First-principles data

* ZrAuLi [I4mm]: r²SCAN lowest q = 0 optical phonon frequency ν_opt (minus sign if imaginary) 106.3 1/cm